First-principles data

At the DFT (r2SCAN) level, the GaN(0001)–CuGa2 interface shows an interfacial energy of 0.90 J m⁻². At the r2SCAN+rVV10 with HSE06 band edges level, the 2D heterostructure ZrSe2/PtSTe (remark: unreliable, as it has next to no gap) shows a barrier height for electrons going from PtSTe to ZrSe2 of -0.955 eV. According to r2SCAN+rVV10 with HSE06 band edges, orthorhombic ZnCl2(010) on a rhombohedral NaYS2(10-14) substrate has a barrier height for holes going from ZnCl2 to NaYS2 of -1.56 eV and a barrier height for electrons going from NaYS2 to ZnCl2 of 0.83 eV. At the r2SCAN+rVV10 level, hexagonal K3As(0001) on top of cubic SrS(100) shows a separation work of 0.29 J m⁻², a shortest nearest-neighbor distance across the interface of 3.07 angstrom and an interface dipole of -0.60 eV. According to DFT (r2SCAN), bismuth replacing silicon at the interface between TiSi(101) and Si(001) (0.84 × 10¹⁴ atoms per square centimeter) (remark: a nearly equal site gives another shift; an idealized interface; this method failed its lab check) has an interfacial segregation energy (Si bulk reference) of -0.83 eV, an impurity segregation energy (interface minus bulk TiSi) of -2.22 eV and a ΔΦBn (doped − undoped) of -0.16 eV. At the r2SCAN+rVV10 with HSE06 band edges level, a hexagonal NiSb(0001)/cubic CeO2(111) Schottky contact (remark: this method failed a lab check: a barrier's change between two metals on one substrate) shows an electron injection barrier of 0.71 eV and a hole injection barrier of 2.76 eV. At the r2SCAN+rVV10 level, monoclinic Ni3Sn4(100) on top of hexagonal C(0001) shows a separation work of 0.67 J m⁻², a shortest nearest-neighbor distance across the interface of 2.14 angstrom and a contact potential Vc of -0.12 eV. According to r2SCAN+rVV10, Rh(001) on MoO3(100) (molybdite structure) (remark: this method failed a lab check: a work of adhesion's change between two substrates) has an ideal work of separation (W_sep) of 1.20 J m⁻², a work of adhesion (capped at twice the metal surface energy) of 1.20 J m⁻² and a wetting angle of 128 deg. According to DFT (r2SCAN), a crystalline TiVN2 electrode on a-ZrO2, with 7 interfacial O atoms per nm² (remark: a learned potential made the glass) has a vacuum WF of the gate electrode with the dielectric removed of 5.561 eV. According to hybrid DFT (HSE06), Cl as an interstitial at the interface of ScSi(010) on Si(001) (1.69×10¹⁴ per cm²) (remark: another sort of site lies lower; the Fermi level reaches a band edge; a lone dopant may differ; an idealized interface; the same calculation in r2SCAN failed its lab check) has an electron Schottky barrier height of 0.00 eV and a φB,p of 1.15 eV. At the r2SCAN+rVV10 level, trigonal Ta2C(01-11) on top of tetragonal GeO2(100) shows a shortest nearest-neighbor distance across the interface of 2.00 angstrom and an interface dipole of -1.49 eV. According to HSE06 + SOC, Cd0.125Zn0.875O/Mg0.125Cd0.1875Zn0.6875O on ZnO(10−10) (remark: this method failed a lab check: barrier for holes) has a barrier height for holes going from Cd0.125Zn0.875O to Mg0.125Cd0.1875Zn0.6875O of 0.091 eV. According to r2SCAN+rVV10 with HSE06 band edges, a hexagonal LiPd(10-10)/cubic TaRuSb(110) Schottky contact (remark: this method failed a lab check: a barrier's change between two metals on one substrate) has an electron injection barrier of 0.76 eV and a hole injection barrier of 0.49 eV. At the r2SCAN+rVV10 level, cubic CuAu3(110) on top of tetragonal Si3Ge(112) [diamond structure (110)] shows a shortest nearest-neighbor distance across the interface of 2.43 angstrom and an interface dipole of -0.11 eV. According to DFT (r2SCAN), a CdZr electrode on a-Al2O3 (remark: a learned potential made the glass; this method failed a lab check: effective work function on HfO₂) has an effective work function (EWF) of 3.810 eV. According to r2SCAN with HSE06 band edges, Ti4P3 on 3C-SiC(001) (remark: this method failed its lab check) has an electron injection barrier of 0.06 eV and a hole injection barrier of 2.16 eV. At the r2SCAN+rVV10 with HSE06 band edges level, Fd-3m ScNi2(100) on I4/mmm Ca4P2O(001) (remark: this method failed a lab check: a barrier's change between two metals on one substrate) shows an electron injection barrier of 0.65 eV and a hole injection barrier of 1.39 eV. According to HSE06 + SOC, the GaAsP (P fraction 0.4375)/GaAsP (P fraction 0.25) interface, (110) orientation, at the in-plane lattice constant of GaAs has a barrier height for electrons going from GaAs0.5625P0.4375 to GaAs0.75P0.25 of -0.057 eV, a barrier height for holes going from GaAs0.5625P0.4375 to GaAs0.75P0.25 of -0.066 eV, a calculated energy gap of GaAs0.5625P0.4375 of 1.591 eV and a calculated energy gap of GaAs0.75P0.25 of 1.468 eV. According to r2SCAN+rVV10, rhombohedral YOF(01-12) on top of tetragonal WSi2(110) (remark: an idealized interface; this method failed its lab check) has a clamped-ion inverse interface capacitance of 0.0 m²/F and an additional equivalent oxide thickness (EOT) with clamped ions of 0.0 angstrom. At the r2SCAN+rVV10 with HSE06 band edges level, a hexagonal ThNi2(10-11)/tetragonal MgF2(100) Schottky contact (remark: this method failed a lab check: a barrier's change between two metals on one substrate) shows an electron injection barrier of 1.92 eV and a hole injection barrier of 7.71 eV. At the DFT (r2SCAN) level, the single-layer MoSe2/a-AlHoO3 interface (remark: a learned potential made the glass; this method failed its lab check) shows a mass density of the insulator of 6.046 g/cm^3 and an optical dielectric constant of the insulator of 3.225. According to r2SCAN+rVV10, tetragonal KAlF4(001) on top of cubic ZrO2(110) has a separation work of 0.53 J m⁻², a shortest nearest-neighbor distance across the interface of 2.38 angstrom and an interface dipole of -2.52 eV. According to r2SCAN+rVV10, Pm-3m TmIn3(100) on Pm-3m YZn(100) has a separation work of 2.41 J m⁻², a shortest nearest-neighbor distance across the interface of 3.06 angstrom and a contact potential Vc of 1.12 eV. According to r2SCAN+rVV10, hexagonal BN(0001) on top of tetragonal TeO2(101) has a separation work of 0.31 J m⁻², a shortest nearest-neighbor distance across the interface of 3.09 angstrom and an interface dipole of -0.21 eV.